formula; space group; case; method; result
trigonal germanium ditelluride; P-3m1, no. 164; wavelength: 633, thickness: 10; r2SCAN, for the best-conducting or the mean polarisation; energy of the lowest-lying plasmon mode for the most conducting or the mean polarization 6.10 eV
monoclinic Ag2GeTe2Se; Cc, no. 9; -; r2SCAN meta-GGA; formation energy -0.13 eV atom⁻¹